crystal & symmetry & system & method & remark & result \\
\hline
tetragonal Co$_2$TaB$_2$ & I4/mmm, tetragonal & ε$_{biax}$ = -1.5% in the (110) plane & GGA-PBEsol & - & lowest optical phonon at the zone centre (negative if imaginary) 162.7 cm⁻¹ \\
orthorhombic B$_3$P$_2$Sb & Imm2, orthorhombic & - & DSH+SOC & - & calculated band gap 1.14 eV \\
tetragonal Ga$_2$AuZr & P4/mmm, tetragonal & - & GGA-PBEsol & doubtful: the k-mesh, or the interpolation on it, may be too coarse & density of states within about 0.2 eV of the Fermi level 0.358 states/eV per atom \\
Y3PdMg2 & P4/mmm & - & PBEsol+DMFT & - & largest lasting moment of a d shell in the paramagnet 0.005 μB; largest instantaneous moment of a d shell 0.748 μB; mass enhancement of the quasiparticles 1.001 \\
tetragonal GaVO$_4$ (gallium vanadate) & I$\bar{4}$, tetragonal & - & mBEEF & doubtful & hole mass (harmonic mean over directions) 5.075 m_e \\
monoclinic CuIr$_2$Ba & Cm, monoclinic & - & HISS & - & density of states within about 0.4 eV of the Fermi level 0.592 states/eV per atom \\
rhombohedral Pt$_2$CoTi$_3$Ge$_3$ & R32, rhombohedral & - & PET-OMat-S (machine-learned potential) & - & shear modulus (Hill average) 69.39 GPa; Young's modulus (Hill average) 182.2 GPa; highest zone-centre vibration of the computed cell 276.9 cm⁻¹; energy of mixing from TiPtGe and TiCoGe in the P-6m2 structure -12.33 meV/atom; Poisson's ratio (Hill average) 0.313; longitudinal speed of sound in a polycrystal 5.049 km/s \\
tetragonal Ni$_2$LaAs$_2$ & I4/mmm, tetragonal & ε$_{biax}$ = -0.75% in the (001) plane & SCAN & - & density of states within about 0.2 eV of the Fermi level 0.526 states/eV per atom \\
BN & Fmm2 & - & DFT-LDA & - & lowest optical phonon at the zone centre (negative if imaginary) 729.6 cm⁻¹ \\
monoclinic Ta$_6$O & C2/m, monoclinic & ε$_{biax}$ = -1.2% in the (001) plane & GGA-PBEsol & - & density of states within about 0.2 eV of the Fermi level 0.523 states/eV per atom; energy relative to the unstrained cell 5.046 meV/atom; mean in-plane stress, positive in tension -4.234 GPa \\
rhombohedral RbNbO$_3$ (rubidium niobate) & R3m, rhombohedral & - & HSE06 hybrid DFT & - & formation energy -2.51 eV per atom \\
tetragonal PdSc$_2$Mg$_2$ & I4/mmm, tetragonal & - & GGA-PBEsol & - & lowest optical phonon at the zone centre (negative if imaginary) 99.71 cm⁻¹ \\
rhombohedral In$_2$YCsBr$_6$ & R3, rhombohedral & - & DFT-LDA & doubtful: it relaxed to a cell whose proportions differ from the given one's by over 8% & volume 36.0 Å³ per atom \\
monoclinic Hg$_3$SbI$_3$ & Pm, monoclinic & - & GGA-PBEsol & - & volume 37.5 Å³ per atom \\
Ga3As2Sb & Pmn21 & on the lattice of Al3As2Sb & HSE06 hybrid DFT & - & calculated band gap 0.54 eV \\
orthorhombic NiV$_2$ & Fmmm, orthorhombic & +2% biaxial strain in (010), no Poisson relaxation & MEAM (force field) & doubtful: it relaxed to a cell whose proportions differ from the given one's by over 8%; without LO-TO splitting & highest zone-center phonon 309 cm⁻¹ \\